{"compound": "gaseous Rh(C2H4)CpCl2", "method": "ωB97X-D3(BJ)", "total dipole moment [D]": 7.85}
{"compound": "gaseous Zr(CH3CH2O)Cl3", "method": "ωB97X-D3(BJ)", "total dipole moment [D]": 3.86}
{"compound": "gaseous Fe(C11H16N)2 (C11H16N has SMILES c1cc[c-](CN2CCCCC2)c1)", "system": "derived from the crystal (space group P21/c, 2 formula units per primitive cell)", "method": "rev-vdW-DF2", "permanent dipole moment [D]": 0.81, "mean Fe–C bond distance [angstrom]": 2.035}
{"compound": "gaseous Ta(CH3CH2O)(CH3)3Cl", "method": "ωB97X-D3(BJ)", "total dipole moment [D]": 4.62}